Q: What does r²SCAN give for CuIrSc2 in P4/mmm?
A: The ε_2^inter(0.5 eV) is 38, the ε_2^inter(0.75 eV) is 30, the ε_2^inter(1 eV) is 29, the ε_2^inter(1.25 eV) is 24, the ε_2^inter(1.5 eV) is 19 and the ε_2^inter(2 eV) is 9.7.

Task: estimate the r²SCAN result for PtNi3 in P4/mmm.
Answer: ε_2^inter(3 eV) 11 and ε_2^inter(5 eV) 5.4